Compound; Case; Theory; Remark; Result
amorphous form of InGaZnO₄; "O atom (bonded to 2 In and 1 Ga; 2.85 Å from the defect) at an O vacancy holding two H (charge +2; as one H on metal and a hydroxyl; the missing O was bonded to 1 In, 1 Ga and 1 Zn; nearest metals Ga at 1.8 Å, In at 2.4 Å, Zn at 2.5 Å, Zn at 3.0 Å and Ga at 3.6 Å)"; LAK on r2SCAN geometries; "such values missed their lab check; a learned potential made the glass"; NQCC C_Q for ¹⁷O 4.20 MHz
amorphous In-Zn mixed oxide with a molar In-to-Zn ratio of 1:3; "O atom (bonded to 2 In and 2 Zn; 3.77 Å from the defect) at an O vacancy (charge +2; the missing O was bonded to 1 In and 3 Zn; nearest metals Zn at 1.9 Å, In at 2.6 Å, Zn at 2.7 Å, Zn at 2.7 Å and Zn at 3.1 Å)"; HSE06 on r2SCAN geometries; "such values missed their lab check; a learned potential made the glass"; NQCC C_Q for ¹⁷O 2.38 MHz
amorphous indium gallium zinc oxide with an atomic ratio of In:Ga:Zn = 2:1:1; "O atom (bonded to 2 In, 1 Ga and 1 Zn; 2.60 Å from the defect) at interstitial H (charge -1; as a hydroxyl; nearest metals In at 2.7 Å, In at 2.8 Å, In at 2.9 Å, Ga at 2.9 Å and Ga at 2.9 Å)"; r2SCAN; "such values missed their lab check; a learned potential made the glass; metals trap two of the electrons, and in HSE06 such forms are almost never as stable as charge +1; includes a lasting rearrangement of the glass"; "NQCC C_Q for ¹⁷O -1.25 MHz; quadrupole asymmetry parameter η 0.65"
amorphous In-Ga-Zn oxide (In:Ga:Zn = 10:1:1); "O atom (bonded to 3 In and 1 Ga; 3.47 Å from the defect) at interstitial H (charge -1; as H on metal; nearest metals In at 1.8 Å, In at 2.1 Å, In at 2.9 Å, In at 2.9 Å and In at 3.2 Å)"; r2SCAN; "such values missed their lab check; a learned potential made the glass; usually not the lowest form at this charge"; "NQCC C_Q for ¹⁷O 2.90 MHz; quadrupole asymmetry parameter η 0.73"
amorphous indium gallium zinc oxide with an atomic ratio of In:Ga:Zn = 1:1:2; "O atom (bonded to 2 In and 1 Ga; 2.64 Å from the defect) at an O vacancy holding two H (charge 0; as two H on metals; the missing O was bonded to 1 In and 3 Zn; nearest metals Zn at 1.8 Å, In at 2.1 Å, Zn at 2.1 Å, Zn at 2.6 Å and Zn at 3.5 Å)"; HSE06 on r2SCAN geometries; "such values missed their lab check; a learned potential made the glass; the sign means little, as η is near 1"; NQCC C_Q for ¹⁷O 5.60 MHz